{"formula": "tetragonal Zr-Al compound ZrAl3", "sg": "I4/mmm", "case": "D0_23, relaxed tension along [100]", "xc": "r2SCAN meta-GGA", "remark": "past the first instability in r2SCAN", "spacing of the Al-Al neighbours stretched most by the load at 12.5% strain in tension [angstrom]": 3.117, "spacing of the Al-Al neighbours stretched most by the load at 15% strain in tension [angstrom]": 3.158, "spacing of the Al-Al neighbours stretched most by the load at 17.5% strain in tension [angstrom]": 3.203, "spacing of the Al-Al neighbours stretched most by the load at 20% strain in tension [angstrom]": 3.244, "spacing of the Al-Al neighbours stretched most by the load at 21.2% strain in tension [angstrom]": 3.266}